Computed values

Task: estimate the r²SCAN+rVV10 result for CdCN₂ (11-20) [R-3m] grown on RuP₂ (010) [Pnnm], lattice match 2.
Answer: W_sep 0.874 J/m², shortest film–substrate distance 1.71 Å and interfacial dipole shift -1.78 eV

Task: estimate the r²SCAN+rVV10 result for WC (11-20) [P-6m2] grown on AlGa₃N₄ (010) [Cm] [wurtzite (11-20)] (remark: this method failed a lab check: work of separation).
Answer: W_sep 2.83 J/m²

Q: What does r²SCAN+rVV10 give for TiN (100) [Fm-3m] grown on Mg₃Sb₂ (0001) [P-3m1] (remark: this method failed a lab check: work of separation)?
A: The W_sep is 0.871 J/m².

Q: What does r²SCAN+rVV10 give for Na₂Te (111) [Fm-3m] grown on GaSb (110) [F-43m], lattice match 3?
A: The W_sep is 0.230 J/m², the shortest film–substrate distance is 3.09 Å and the interfacial dipole shift is -0.641 eV.

Task: estimate the r²SCAN+rVV10 result for Bi₃Se₄ (0001) [R-3m] grown on Ag (111) [Fm-3m].
Answer: W_sep 0.791 J/m², shortest film–substrate distance 2.65 Å and work function difference (film minus the substrate) 0.261 eV

Q: What does r²SCAN+rVV10 give for Al (110) [Fm-3m] grown on Sc₂Si₂O₇ (110) [C2/m] (remark: this method failed a lab check: work of separation)?
A: The W_sep is 0.716 J/m².

Q: What does r²SCAN+rVV10 give for Pm-3m TbMg(110) on I4/mmm TiAl3(112)?
A: The W_sep is 2.39 J/m², the shortest film–substrate distance is 2.81 Å and the work function difference (film minus the substrate) is -0.526 eV.

Task: estimate the r²SCAN+rVV10 result for Si (100) [Fd-3m] grown on BaO (100) [Fm-3m].
Answer: W_sep 2.22 J/m², shortest film–substrate distance 1.75 Å and interfacial dipole shift 4.06 eV

Q: What does r²SCAN+rVV10 give for F-43m BeSe(110) on Fm-3m PbSe(110), fit 2?
A: The W_sep is 0.319 J/m², the shortest film–substrate distance is 2.28 Å and the interfacial dipole shift is 0.492 eV.

Task: estimate the r²SCAN+rVV10 result for Hf (0001) [P6₃/mmc] grown on BaBiO₃ (20-1) [C2/m] (remark: this method failed a lab check: work of separation).
Answer: W_sep 5.58 J/m²

Task: estimate the r²SCAN+rVV10 result for Imma Zn2SnO4(001) [spinel (100)] on I-4 ZnIn2Te4(100).
Answer: W_sep 0.354 J/m², shortest film–substrate distance 1.99 Å and interfacial dipole shift -0.377 eV

Task: estimate the r²SCAN+rVV10 result for Bi₂TeO₅ (100) [Aem2] grown on BaO₂ (001) [I4/mmm].
Answer: W_sep 0.631 J/m², shortest film–substrate distance 2.60 Å and interfacial dipole shift 0.203 eV

Q: What does r²SCAN+rVV10 give for Pmmn TaNi3(001) on Fm-3m LuS(100)?
A: The W_sep is 2.59 J/m², the shortest film–substrate distance is 2.48 Å and the work function difference (film minus the substrate) is 2.47 eV.

Task: estimate the r²SCAN+rVV10 result for Ca₄Sb₂O (001) [I4/mmm] grown on Si₂CN₄ (100) [Aea2].
Answer: W_sep 0.978 J/m², shortest film–substrate distance 2.27 Å and interfacial dipole shift -1.47 eV

Q: What does r²SCAN+rVV10 give for P63/mmc RhTe(10-10) on Fm-3m Ag(110)?
A: The W_sep is 1.51 J/m², the shortest film–substrate distance is 2.81 Å and the work function difference (film minus the substrate) is 0.581 eV.

Task: estimate the r²SCAN+rVV10 result for Ag (100) [Fm-3m] grown on LiF (100) [Fm-3m] (remark: this method failed a lab check: work of separation).
Answer: W_sep 0.470 J/m²